Simulation summary

Crystal  Space group  Case  Theory  Remark  Result
4H-SiC  P63mc  interstitial Rh, 4H polytype, charge 0, spin 1/2, about C1 symmetry, nucleus: Si with 4 C at 1.85 to 2.01 Å and 1 Rh at 2.30 Å, 1.93 Å from the atom with the most spin  hybrid DFT (HSE06)  -  net spin within the atom's Voronoi cell -0.001 electrons; N_s↑ − N_s↓ in the atom's PAW sphere -0.002 electrons; site-projected net spin of p character (PAW sphere) -0.006 electrons; integrated d spin density inside the atomic PAW sphere 0.005 electrons
Si vacancy with added H near the interface of SiO2 on 4H-SiC(11-20)  -  2.3 Å on the 4H-SiC side of interface 1  TASK  one site in one model; shallow levels aren't counted; the passivant doesn't stay bonded at the defect; the defect moves or rebonds away from this site; its rebonding leaves an atom further out short of a bond; its depth differs with its charge  most stable defect charge state at the valence-band edge of 4H-SiC 2 e; q at E_F = E_CBM (4H-SiC) -3 e
MgO/ZnO superlattice (rock salt, (111) orientation)  -  2/1 cation-plane sequence, zero-stress P-3m1 structure, pseudocubic axis convention a ≤ b ≤ c  DFT (LDA)  the same calculation in PBEsol on the r2SCAN+rVV10 structure missed its lab check  a-axis high-frequency permittivity ε_∞ 3.63; ε_∞ along b 3.63; optical permittivity ε_∞ along c 3.63
hexagonal ZnO (P63mc) in which Ce substitutes for 2.08% of the Zn (dopant concentration 8.8×10²⁰ cm⁻³)  -  neutral dopants repeated periodically, r2SCAN lattice constants of the undoped host, site symmetry m (C_s), SOC neglected  DFT (r2SCAN)  the same calculation in HSE06 missed its lab check; another form is close in energy, and other methods may prefer it; the relaxation didn't fully converge  calculated ΔE_g (undoped host, same electron density, jellium background) -0.018 eV; optical gap widening in a charged cell of the undoped host with as many extra electrons and a uniform positive background 1.162 eV; Drude effective mass of the pure host with as many conduction electrons on a homogeneous positive background 0.437 m0; unscreened plasma frequency of the undoped host with the same number of electrons in a jellium background 1.67 eV
wurtzite GaN  P6_3mc  Li incorporated on the Ga sublattice next to interstitial F, charge -1, atom: N with 1 F at 1.49 Å and 3 Ga at 1.95 to 1.99 Å, 1.5 Å from the defect  PBEsol ΔSCF on r2SCAN geometries  such values missed their lab check  N 1s binding energy shift with respect to the pristine bulk 1.47 eV
zinc-blende ZnS  F-43m  N on S's site, charge -1, Td symmetry, local vibrational mode: the highest of 2, 3-fold degenerate  PBEsol at r2SCAN's lattice  -  vibrational wavenumber in the harmonic approximation using a cell with 64 sites and a single k point 548 cm⁻¹
ZrHfO4  Pc  Sr incorporated on the Hf sublattice, spin state with total moment 2 μB for defect charge +2 and 1 μB for defect charge +1  hybrid DFT (HSE06)  the same atoms are lower as another defect; the carrier changes its orbital on the way; the host also self-traps holes; from an extrapolated curve; such barriers missed their lab check, and real ones can be far lower  classical barrier for hole capture at charge state +1 (configuration-coordinate diagram) 0.09 eV; nonradiative hole capture barrier in the Marcus approximation, charge state +1 before capture 0.11 eV
an adlayer of atomic P on Al/Cu-terminated η2-CuAl(001) (axes b < c < a)  -  1.23 nm² cell  RPBE//rev-vdW-DF2  not checked against measurements  E_form per adsorbate (mean, 0.8 nm⁻², reference states PH3(g), H2(g)) -1.06 eV; E_form per adsorbate (mean, 2.4 nm⁻², reference states PH3(g), H2(g)) -0.93 eV; E_form per adsorbate (mean, 4.1 nm⁻², reference states PH3(g), H2(g)) -0.84 eV; E_form per adsorbate (mean, 4.9 nm⁻², reference states PH3(g), H2(g)) -0.82 eV